Calculated properties

We ran DFT-r2SCAN on orthorhombic SrSc4O6 [#63] and found that its avg. Bader vol. (Sr) is 15.1 Å^3, its avg. Bader vol. (Sc) is 9.2 Å^3 and its avg. Bader vol. (O) is 13.5 Å^3.
When orthorhombic Ca6In5 [#71] is calculated with DFT-r2SCAN, the average volume per atom is 30.5 Å³/atom.
We ran DFT-r2SCAN on orthorhombic AgPtInO4 [#74] and found that its shear modulus μ is 36.7 GPa, its Young's modulus (Y) is 101 GPa, its Poisson coefficient is 0.38, its volumetric mass density is 8.47 g/cm3, its K is 137 GPa and its Ranganathan–Ostoja-Starzewski anisotropy index is 0.58.
When orthorhombic Sr2SnTe4 [#40] is calculated with r²SCAN+rVV10, the V_zz(Sn) is 3.08 ×10²¹ V/m² and the η_Q(Sn) is 0.09.
We ran DFT-r2SCAN on monoclinic In3Ga2Sn2 [#12] and found that its density of states at the Fermi energy is 0.40 per eV per atom.
We ran DFT-r2SCAN on orthorhombic bismuth phosphate [#31] and found that its E_hull is 29 meV atom⁻¹, its atomisation energy per atom is 4.90 eV per atom, its volumetric mass density is 6.24 g/cm3 and its spin-orbit-corrected formation energy per atom is -1.967 eV per atom. Measurements on BiPO4 (P21/m) find a density of 6.323 g/cm³. Measurements on BiPO4 (monoclinic, P21/c) find a formation enthalpy of -1173 kJ/mol.
We ran DFT-r2SCAN on cubic Laves phase LuAl2 [#227] (remark: metallic, and in good metals electrons carry most of the heat) and found that its electronic thermal conductivity from the Wiedemann–Franz law at room temperature is 35 W m-1 K-1, its bulk-to-shear modulus ratio is 1.26, its v_l is 5.32 km s⁻¹, its shear-wave speed c_s is 3.30 km s⁻¹, its mean sound speed is 3.64 km s⁻¹, its Debye temperature T_D is 406 K and its minimum lattice thermal conductivity κ_min is 0.93 W m-1 K-1. Experiment gives it a Debye temperature of 384 K (MgCu2 type, calorimetric, specific heat).
We ran DFT-r2SCAN on tetragonal V6ReOs [#123] and found that its density of states at the Fermi energy is 0.65 per eV per atom.